formula & space group & system & functional & remark & result \\
\hline
Pd3V2S8 & P-3m1 & sheet, 1 layer & HSE06+D3 & - & cleavage energy 0.28 J m⁻² \\
CaMgAl4 & F-43m & neutral Al antisite on the Mg site (AlMg), 48-atom cell & DFT (LDA) & doubtful & electronic DOS in a window of about ±0.4 eV centered on the Fermi energy 0.560 states/eV per atom \\
laitakarite (Bi4Se3) & - & Be at the Bi position (BeBi) (3-fold site), 1 in 16 & BEEF-vdW & doubtful: the moment doesn't fit the electron count, so bands are partly filled on this k-mesh & total spin magnetic moment of the cell 0.655 μB; maximum local spin moment 0.074 μB \\
α-cristobalite GeO2 & - & neutral missing Ge atom (VGe), 24-atom cell, O-rich & DFT (LDA) & doubtful: it includes the strain energy of another functional's geometry & energy of formation 6.31 eV \\
Ag2CdO4 & I41/a & - & hybrid DFT (HSE06) & - & volume per atom 12.4 Å³/atom \\
VMnAl2(110) surface & F-43m & 16.6 Å film & DFT (LDA) & - & maximum local spin moment 1.893 μB \\
MgVO3 & Cmcm & Ru substituting for Mg, 1 in 6 & SOGGA & - & total spin magnetic moment of the cell 6 μB; maximum local spin moment 1.071 μB \\
Sr2NiPoO6 & C2/m & neutral missing O atom (VO) (5-fold site), 30-atom cell & DFT (r2SCAN) & - & computed HOMO-LUMO gap 0.150 eV \\
ZrTi2N & Cmmm & - & hybrid DFT (HSE06) & - & electronic DOS in a window of about ±0.4 eV centered on the Fermi energy 0.371 states/eV per atom \\
MgZnO2(100) surface & Pna21 & 11.3 Å film & DFT (r2SCAN) & - & EA 3.26 eV \\
BaCa3Se4(110) surface & P4/mmm & 9.2 Å film & DFT (r2SCAN) & - & ionization energy 4.54 eV \\
Au3InSb2 & I4/mmm & (100) surface, 5.9 Å film & hybrid DFT (HSE06) & doubtful & electronic DOS in a window of about ±0.2 eV centered on the Fermi energy 0.406 states/eV per atom \\
RuIr4(100) surface & I4/m & 6.0 Å film & hybrid DFT (HSE06) & doubtful: it includes the strain energy of another functional's geometry & surface energy σ 3.80 J m⁻² \\
Cd4GaP7 & P1 & middle pair & DFT-PBEsol & - & computed widest band gap in the vicinity of the Fermi level 0.258 eV; computed HOMO-LUMO gap 0.258 eV \\
RuH & Fm-3m & Ti at the Ru position (TiRu), 1 in 16 & DFT (LDA) & - & electronic DOS in a window of about ±0.4 eV centered on the Fermi energy 0.580 states/eV per atom \\
Ga4Al2N5P & Cm & C at the P position (CP), 1 in 6 & DFT (r2SCAN) & doubtful & energy of substitution -0.13 eV \\
Li5Tl2 & R-3m & - & DFT-PBEsol & - & electronic DOS in a window of about ±0.4 eV centered on the Fermi energy 0.350 states/eV per atom \\
TiSnS2Se2 & P3m1 & P substituting for Se (site 3 of 4), 1 in 16 & optB86b-vdW & doubtful: the moment doesn't fit the electron count, so bands are partly filled on this k-mesh & total spin magnetic moment of the cell 0.705 μB; maximum local spin moment 0.097 μB \\
HfTeSe4 & - & sheet & HISS & - & ionization energy 6.17 eV \\
SrGaSi(11-20) surface & P-6m2 & 10.4 Å film & DFT (r2SCAN) & - & mean nearest-neighbour distance 2.721 angstrom; geometric slab thickness excluding atomic radii 8.930 angstrom; smallest interatomic separation 2.393 angstrom \\
Ti6CO2 & P-31m & neutral O vacancy, 27-atom cell & DFT (r2SCAN) & - & electronic DOS in a window of about ±0.4 eV centered on the Fermi energy 0.726 states/eV per atom \\
MnNi2Ga3(110) surface & P4/mmm & 5.8 Å film & DFT (r2SCAN) & - & electronic DOS in a window of about ±0.2 eV centered on the Fermi energy 0.503 states/eV per atom; maximum local spin moment 4.102 μB \\
MoMnFeGa(110) surface & F-43m & 4.1 Å film & DFT-PBEsol & - & surface energy σ 2.41 J m⁻² \\
HfTiCu & P4/nmm & (110) surface, 8.6 Å film & r2SCAN+rVV10 & - & surface energy σ 2.32 J m⁻² \\